DFT results

crystal; symmetry; experiment; method; result
orthorhombic RbNaZn2P2; Pmma, No. 51; -; r²SCAN; "ε∞ 7.34; wavenumber of the softest optical phonon 25 1/cm; highest zone-centre vibrational frequency including the LO shift 380 1/cm; frequency of Na vibrating in phase with its periodic images 100 1/cm"
orthorhombic BaAg2GeS4; I222, No. 23; -; r²SCAN; ε∞ 6.04
AlSb; F-43m; electronic permittivity 10.2 (optical dielectric constant); r²SCAN; "ε∞ 10.21; lowest optical phonon frequency ω_opt(Γ) 314 1/cm; highest zone-centre vibrational frequency including the LO shift 334 1/cm; Pekar factor 1/ε∞ − 1/ε_0 0.0112"
triclinic SbCl2F; P-1, No. 2; -; r²SCAN; ε∞ 3.36
orthorhombic Pb2BiBrCl6; Immm, No. 71; -; r²SCAN; ε∞ 5.61
monoclinic Mg8H15F; Cm, No. 8; -; HSE06; "ε∞ 2.43; lowest optical phonon frequency ω_opt(Γ) 34 1/cm; highest zone-centre vibrational frequency including the LO shift 1466 1/cm"
MgAl2F8; C222; -; r²SCAN; ε∞ 1.75
orthorhombic Na2ThTi3O9; Pnma, No. 62; -; r²SCAN; "ε∞ 5.50; wavenumber of the softest optical phonon 56 1/cm; highest zone-centre vibrational frequency including the LO shift 897 1/cm; maximum principal refractive index n_max 2.37; maximum principal-axis Born charge Z* for Ti 7.70 e"
Ca3PN; R-3c; -; r²SCAN; ε∞ 6.82
delafossite AgScO2; -; -; r²SCAN; "ε∞ 5.38; lowest optical phonon frequency ω_opt(Γ) 93 1/cm; highest zone-centre vibrational frequency including the LO shift 689 1/cm"
Sc(CN2)F; C2/m; -; HSE06; "ε∞ 3.17; lowest optical phonon frequency ω_opt(Γ) 98 1/cm; highest zone-centre vibrational frequency including the LO shift 2295 1/cm"
hexagonal NaPF6; P6322, No. 182; -; r²SCAN; ε∞ 1.62